{"formula": "clean Mo(110) surface", "case": "one impact of a neutral 50 eV Ar atom, incident axis tilted 75° from the surface normal, two top-layer Mo atoms 1.79 and 1.24 Å off axis, slab T = 0 K, depth from the top host atom (+ below, − above)", "xc": "r2SCAN molecular dynamics", "remark": "one trajectory, not a mean", "potential energy change at 0.8 fs [eV]": -0.03, "potential energy change at 5 fs [eV]": -0.03, "potential energy change at 9.2 fs [eV]": -0.03, "potential energy change at 13.4 fs [eV]": -0.02, "potential energy change at 17.6 fs [eV]": -0.02, "potential energy change at 21.7 fs [eV]": -0.01}
{"formula": "a Ge dangling bond (backed by two Ge and one Si) with N in place of the Ge near the interface of SiO2 on relaxed Si0.25Ge0.75(001)", "case": "0.5 Å into the Si0.25Ge0.75 from interface 2", "xc": "HSE06", "remark": "one site in one model; this method missed its lab check", "A_iso(73Ge) of the atom with the highest spin population, q = -1 [MHz]": -286.1}
{"formula": "α-cristobalite SiO2(101) surface with a single-silanol density of 4.9 nm⁻²", "case": "reaction O-Co(EtCp)* + H2O → O-Co(OH)* + EtCpH (co-reactant's ligand exchange; following O-H* + Co(EtCp)2 → O-Co(EtCp)* + EtCpH; the grafted Co is bonded to one O and one OH of the surface), 1.63 nm² surface cell", "xc": "rev-vdW-DF2//r2SCAN+rVV10", "remark": "not checked against measurements", "reaction energy from separated reactants to separated products [eV]": 0.77, "E_rxn with the gaseous product still adsorbed, relative to the separated reactants [eV]": -0.34, "E_des (product) [eV]": 1.12}
{"formula": "AlAs (space group F-43m) doped with Ge to 1.4×10²¹ cm⁻³ (6.25% substitution of As)", "case": "periodic charge-neutral doping, pristine r2SCAN lattice constants, SOC not included", "xc": "r²SCAN", "remark": "not checked against measurements; the mass is rough, as the band is strongly mixed", "v_doped/v_undoped (band velocity at the Fermi surface, supercell folding corrected)": 1.04}
{"formula": "wurtzite AlN", "sg": "P63mc", "case": "C on Al's site, net spin 0 μB at charge +1 and 1 μB at charge 0", "xc": "HSE06 + one-dimensional multiphonon theory", "remark": "one vibration describes it poorly; from an extrapolated curve; near or past the s-wave limit, so it only shows fast capture; such values missed their lab check badly, and real capture can be far faster", "electron-capture cross section of the +1 charge state at 300 K, direct multiphonon process [cm²]": 6.7e-14, "electron-capture cross section of the +1 charge state at 150 K, direct multiphonon process [cm²]": 4.9e-14, "electron-capture cross section of the +1 charge state at 450 K, direct multiphonon process [cm²]": 1.1e-13, "nonradiative electron capture coefficient at 300 K, direct multiphonon emission, for a center initially in charge state +1 [cm³/s]": 1.4e-06, "local Arrhenius activation energy of the electron-capture cross-section σ_n at about 300 K, trap charge +1 before capture [eV]": 0.03}
{"formula": "amorphous InGaZnO_x (In/Ga/Zn molar ratio 1/4/1)", "case": "metal atom (of those within 4 Å) whose 1s level changes most at an O vacancy (charge +2)", "xc": "HSE06 on r2SCAN geometries", "remark": "such values missed their lab check; a learned potential made the glass; most sites include a lasting rearrangement of the glass", "absolute ⁶⁷Zn C_Q (mean of 8 sites where that metal is Zn) [MHz]": 34.8, "8-site minimum of the magnitude of C_Q = eQV_zz/h for Zn-67 where the atom in question is Zn [MHz]": 11.2, "greatest magnitude of C_Q = e²qQ/h for ⁶⁷Zn among 8 sites where the species is Zn [MHz]": 50.6, "SD (1σ) of abs(C_Q) for ⁶⁷Zn over 8 Zn sites [MHz]": 14.4, "average absolute value of e²qQ/h (C_Q) for ⁷¹Ga at 21 such sites occupied by gallium [MHz]": 25.6, "min abs(C_Q) of ⁷¹Ga for 21 sites with Ga as that atom [MHz]": 5.7}
{"formula": "Nb", "sg": "Im-3m", "case": "vacancy-mediated Na diffusion, on the Nb sublattice, in a pair with one Nb vacancy", "xc": "RPBE on r2SCAN geometries", "remark": "the same calculation in r2SCAN missed its lab check on differences between solutes", "activation energy of diffusion with equilibrium vacancies [eV]": 2.77, "extrinsic diffusion activation energy (fixed vacancy concentration) [eV]": 0.15}
{"formula": "SiC", "sg": "F-43m", "case": "P_C at the C core of the 90° Shockley partial dislocation, Burgers vector 1/6⟨112⟩, line along ⟨110⟩, glide plane (111), core structure: glide set, with the double-period reconstruction, one defect per 12.3 Å of line", "xc": "r²SCAN", "remark": "this method missed its lab check in Si", "dislocation binding energy of the defect with charge +1, positive if attractive [eV]": 1.78}
{"formula": "clean Cu(111) surface", "case": "surface Cu atom (bonded to 9 Cu, and to Sb of the adsorbate; level with the adsorbate-free surface's top heavy atom) beside reacted SbH3 (split into H2Sb (on Cu) and H (on Cu)), surface coverage 1.14 nm⁻²", "xc": "r2SCAN ΔSCF on r2SCAN+rVV10 geometries", "remark": "its lab check passed, but had no case like this; other products may be lower", "Cu 2p3/2 binding energy (referenced to the Fermi level, calibrated to one measured line) [eV]": 932.91, "E_B(Cu 2p3/2) − E_B(substrate Cu 2p3/2) [eV]": 0.10, "initial-state Cu 2p3/2 chemical shift referenced to the substrate signal [eV]": 0.16, "final-state term of ΔE_B(Cu 2p3/2) relative to the substrate peak [eV]": -0.06}
{"formula": "TiAlN2 (titanium aluminum nitride)", "sg": "I4_1/amd", "case": "Ar hopping between interstitial positions, at rest Ar takes a site of N and pushes that atom out, at the highest saddle for diffusion within the (001) plane, Ar next to 2 Al and 4 N and 2 Ti, host Al/N displaced off the lattice sites", "xc": "r²SCAN", "remark": "rough, from a coarse k-mesh", "defect relaxation volume [Å^3]": 29.4}
{"formula": "reaction Hf(N(CH3)2)2Cp(NH)* → Hf(N(CH3)2)Cp(NH)* + N(CH3)2* on Hf/N-terminated HfN(100)", "xc": "rev-vdW-DF2", "stretched Hf-N bond length in the TS geometry (bond breaking) [angstrom]": 3.62, "magnitude of the imaginary frequency at the transition state in the rigid-slab approximation [cm-1]": 99, "net adsorbate charge at the transition state from Bader analysis [e]": -1.21, "ZPE correction to E_a,fwd [eV]": -0.07}
{"formula": "HfO2 (hafnium oxide)", "sg": "Pca2_1", "case": "Y–vacancy defect pair (Y_Hf–V_O), lowest-energy configuration for each charge state", "xc": "r²SCAN", "remark": "not checked against measurements", "relaxation volume in charge state +1 with the Fermi level at the valence band maximum [Å^3]": 5.3, "defect relaxation volume in charge state +1 at E_F = E_CBM [Å^3]": 7.1, "biaxial strain coefficient of the formation energy ((001) plane, tensile strain positive) in charge state +1, Fermi energy at the valence-band maximum [meV/%]": -57, "first derivative of the defect formation energy with respect to tensile strain, [100] uniaxial stress, q = +1, Fermi level pinned at the top of the valence band [meV/%]": -37}
{"formula": "lone S ad-atom directly on NiAl(110), with no layer in between", "xc": "transition-state theory on RPBE with r2SCAN+rVV10's prefactor", "remark": "the same calculation in r2SCAN+rVV10 missed its lab check on barriers", "jump rate per path along the easiest diffusion direction at 25 °C [s⁻¹]": 6000, "jump rate per path along the easiest diffusion direction at 100 °C [s⁻¹]": 350000, "jump rate per path along the easiest diffusion direction at 250 °C [s⁻¹]": 3.7e+07, "jump rate per path along the easiest diffusion direction at 400 °C [s⁻¹]": 4.8e+08}
{"formula": "Sb_4 on the Ru(0001) surface with θ_H = 1 ML in fcc hollows", "case": "most stable of the structures adsorbed flat", "xc": "r2SCAN+rVV10", "shortest Sb-Sb distance in the cluster [angstrom]": 3.15, "distance to the nearest surface Ru atom [angstrom]": 2.61, "total Bader charge of the cluster [e]": 1.16, "total Hirshfeld spin moment of the cluster [μ_B]": 0.0, "E_adh (vs. isolated cluster at its as-adsorbed geometry, positive if bound) [eV]": 7.75}
{"formula": "amorphous Si3N4 with 4.3 NH2 and 4.3 NH per nm²", "case": "etch step (*N)SiF3 + HF(g) + HF(g) → *NH + HF(g) + SiF4(g) (HF breaking the last Si-N back bond, with a second HF as the proton's relay; once the site has reacted with 2 HF), initial first coordination shell of one Si: F at 1.58, 1.58, 1.58 Å and N at 1.67 Å, in-plane cell area 1.16 nm²", "xc": "rev-vdW-DF2//r2SCAN+rVV10", "remark": "r2SCAN+rVV10 missed its lab check on barriers; a higher saddle may lie on the way; its edge-sharing tetrahedra may be unusually reactive; one patch of a glass that a learned potential made; one site of one small amorphous model; the surface is metastable, as it has a lower form", "intrinsic barrier from the adsorbed state [eV]": 1.40, "apparent activation barrier relative to the separated reactants [eV]": -0.26, "reverse barrier from the adsorbed products [eV]": 0.80, "effective barrier including desorption, defined as the largest rise from any state to a later state [eV]": 1.50}
{"formula": "TaB2", "sg": "P6/mmm", "case": "interstitial W", "xc": "RPBE on r2SCAN geometries", "remark": "not checked against measurements; it pushes an atom of B off its site", "dissolution energy of W, referenced to bulk W [eV]": 9.68}
{"formula": "missing O atom with S added, near the boundary of amorphous SiO2 on amorphous InGaZnO4", "case": "a-InGaZnO4 side of interface 1, d = 0.8 Å", "xc": "r²SCAN", "remark": "one site in one model; a lower structure may be missing; includes a wider rearrangement of the stack; not checked against measurements", "energy required to remove the S atom to a free neutral atom at fixed defect charge +2 [eV]": 2.39}
{"formula": "solution reaction NH3 + Ta(O)(OH)2(OTa(O)(OH)2) → Ta(O)(OH)2(NH2) + Ta(O)(OH)3 (solvent: water)", "case": "un-ionized molecules at 1 M in pure water, without explicit solvation", "xc": "PBE0-D3(BJ)/SMD//B3LYP-D4", "remark": "checked against only a few measurements", "Gibbs free energy change for the reaction at 25 °C [kJ/mol]": 56.1}
{"formula": "cuprite (Cu2O)", "case": "Na–H defect pair (Na_Cu–H_i), lowest-energy configuration for each charge state", "xc": "HSE06", "remark": "the supercell may bias an open shell's anisotropy; not checked against measurements", "formation energy change ΔE_form of the defect in charge state 0 for a -1.5% hydrostatic change in cell volume [meV]": 103, "formation energy change ΔE_form of the defect in charge state 0 for a +1.5% hydrostatic change in cell volume [meV]": -105, "ΔE_f at -2% biaxial strain in the (001) plane, lowest-energy defect orientation, q = 0 [meV]": -15, "ΔE_f at +2% biaxial strain in the (001) plane, lowest-energy defect orientation, q = 0 [meV]": -77, "E_form(ε = -1%) − E_form(ε = 0), uniaxial σ ∥ [110], q = 0, lowest-energy orientation [meV]": -17, "E_form(ε = +1%) − E_form(ε = 0), uniaxial σ ∥ [110], q = 0, lowest-energy orientation [meV]": -22}
{"formula": "amorphous InGaZnO_x (In/Ga/Zn molar ratio 3/2/1)", "case": "O atom (bonded to 2 In and 2 Ga; 2.61 Å from the defect) at an O vacancy holding one H (charge -1; as H on metal; the missing O was bonded to 2 In and 1 Ga; nearest metals Ga at 1.7 Å, In at 1.8 Å, In at 2.2 Å, Ga at 3.1 Å and Ga at 3.4 Å)", "xc": "r²SCAN", "remark": "such values missed their lab check; a learned potential made the glass; it may ionize in a larger cell; metals trap two of the electrons, and in HSE06 such forms are almost never as stable as charge +1", "¹⁷O NMR quadrupolar coupling parameter C_Q [MHz]": -1.71, "quadrupolar asymmetry": 0.87}
{"formula": "InGaZnO4 (amorphous, quench rate = 3 K/ps)", "case": "Zn atom (bonded to 4 O; 3.70 Å from the defect) at an O vacancy holding one H (charge -1; as H on metal; the missing O was bonded to 2 Ga and 2 Zn; nearest metals Ga at 1.6 Å, Zn at 1.7 Å, Zn at 2.0 Å, Ga at 2.5 Å and Zn at 3.4 Å)", "xc": "LAK on r2SCAN geometries", "remark": "such values missed their lab check; a learned potential made the glass; it may ionize in a larger cell; metals trap two of the electrons, and in HSE06 such forms are almost never as stable as charge +1; the sign means little, as η is near 1", "nuclear quadrupole coupling constant C_Q of ⁶⁷Zn [MHz]": 37.1}
{"formula": "Langmuir–Hinshelwood step cyclo[CCHCHCH(O)CHCH](a) + O(a) → cyclo[CCCHCH(O)CHCH](a) + OH(a) over Ir(100)", "xc": "r2SCAN+rVV10//rev-vdW-DF2", "remark": "not checked against measurements", "reaction energy for separately adsorbed reactants and products [eV]": -0.06}
{"formula": "single Ta adatom on bare C54-TiSi2(001)", "case": "reacted surface configurations included", "xc": "RPBE", "remark": "the same calculation in r2SCAN+rVV10 missed its lab check; may include a change of the surface itself; it reacts with the surface, and a lower structure may well be missing; the thin slab distorts; the surface is metastable, as it has a lower form", "single-atom adsorption strength relative to the gas-phase atom (higher = more strongly bound) [eV]": 8.06}
{"formula": "fluorinated ZnO(10-10) in the wurtzite structure, 11.9×10¹⁴ F/cm²", "case": "ligand transfer F* + Sn(CH3)4 → CH3* + SnF(CH3)3, which hands CH3 to a top Zn atom (originally bonded to 4 F and 1 O), 1.34 nm² surface cell", "xc": "transition-state theory on r2SCAN+rVV10", "remark": "this method missed its lab check on barriers; the products lie above the transition state; the surface is metastable, as it has a lower form", "common logarithm of the elementary-step rate constant in s⁻¹ at 150 °C, referenced to the adsorbed state": 4.1, "common logarithm of the elementary-step rate constant in s⁻¹ at 250 °C, referenced to the adsorbed state": 5.7, "common logarithm of the elementary-step rate constant in s⁻¹ at 350 °C, referenced to the adsorbed state": 6.8}
{"formula": "SiH2Cl2 adsorbed on fluorinated hexagonal La2O3(0001) with 15.0 F per nm²", "case": "undissociated, 0.83 molecules/nm²", "xc": "rev-vdW-DF2//r2SCAN+rVV10", "remark": "not checked against measurements; one of several forms of this termination; the surface is metastable, as it has a lower form", "electronic adsorption energy ΔE_ads, exothermic negative [eV]": -0.48}
{"formula": "P substitution for Si at the Si-terminated CoSi2(111) ∥ N-terminated wurtzite AlN(000-1) CSL interface", "case": "substitutional solute on the Si sublattice at 2.6 Å from the interfacial plane, 1.10 nm² per solute, 9:13 supercell matching, rotation 13.9°, in-plane strain in AlN of 0.7% and 0.7%", "xc": "r²SCAN", "remark": "not checked against measurements; an idealized interface, with no sites tried inside the AlN", "energy of the segregated solute minus that of the solute on a substitutional site in bulk CoSi2 [eV]": 0.01}
{"formula": "lone NO molecule on substrate-free graphene with a C6 ring vacancy whose 6 perimeter carbon sites are occupied by oxygen", "case": "in its physisorption well on the way in", "xc": "r2SCAN+rVV10", "greatest distance by which a membrane atom is displaced [angstrom]": 0.02, "net magnetic moment [μ_B]": 1}
{"formula": "HfZrO4 (hafnium zirconium oxide)", "sg": "Pc", "case": "Y–H defect pair (Y_Hf–H_i), polar orthorhombic phase, Hf and Zr in alternate (001) planes, charge 0, atom: O with 1 Zr at 2.06 Å, 1 Hf at 2.09 Å and 1 Y at 2.15 Å, 2.1 Å from the defect", "xc": "r2SCAN ΔSCF", "remark": "such values missed their lab check", "O 1s XPS chemical shift vs. the equivalent site in the defect-free crystal [eV]": -0.24, "O 1s XPS chemical shift vs. the mean of all oxygen sites in the defect-free crystal [eV]": -0.46, "initial-state term of ΔE_B(O 1s) (defective minus perfect crystal, same site) [eV]": -0.28, "final-state contribution to the O 1s core-level shift relative to the same site in the perfect crystal [eV]": 0.04}
{"formula": "SiH2CH3 adsorbed on CsCl-type RuSi(110), Ru/Si termination, Si precoverage 14.4 nm⁻²", "case": "surface cell area 0.97 nm²", "xc": "rev-vdW-DF2", "remark": "this method missed its lab check on clean surfaces; the surface itself rearranges", "ΔE_form with CH4, SiH4 and H2 gases as the energy reference [eV]": -0.19, "ΔE_ads relative to the clean surface (positive = weaker adsorption) [eV]": 0.97}
{"formula": "a-InGaO (In:Ga = 1:2)", "case": "O atom (bonded to 3 In and 1 Ga; 3.12 Å from the defect) at an O vacancy (charge +2; the missing O was bonded to 2 In and 1 Ga; nearest metals In at 1.6 Å, Ga at 2.6 Å, In at 2.6 Å, Ga at 3.1 Å and Ga at 3.6 Å)", "xc": "r²SCAN", "remark": "not checked against measurements; a learned potential made the glass; includes a lasting rearrangement of the glass; without the cell's charged background, about 0.2 eV higher per unit of positive charge; with the core hole its sign may differ", "O 1s binding energy shift without final-state effects, relative to the O average in the defect-free film [eV]": 0.25, "defect-induced initial-state shift in the O 1s binding energy of the same atom [eV]": 0.12}
{"formula": "zinc-blende BAs", "case": "C–Si defect pair (C_As–Si_B), charge 0, C3v symmetry, local vibrational mode: the 5th highest of 9, in a phonon gap", "xc": "r²SCAN", "maximum kinetic energy distribution (KED) fraction among the 3 boron atoms 1.72 Å from the defect's carbon": 0.22, "mode KE fraction on one B at 1.72 Å from defect C (2nd highest of 3 values)": 0.22, "fraction of the mode's kinetic energy on a B atom 1.72 Å from the defect's C atom (3rd largest fraction among 3 such atoms)": 0.19, "fractional contribution of the defect's silicon atom to the kinetic energy of the mode": 0.10, "fractional contribution of the defect's carbon atom to the kinetic energy of the mode": 0.06}
{"formula": "(111) surface of germanium with one H atop every top-layer Ge atom", "case": "etch step (*Ge)2GeI2 → the surface without it + GeI2(g) (GeI2 leaving; once the site has reacted with 1 HI), 1.25 nm² surface cell", "xc": "HSE06-D3(BJ)//r2SCAN+rVV10", "remark": "not checked against measurements; the product is barely a minimum", "ΔE_rxn (to adsorbed products) [eV]": 1.57}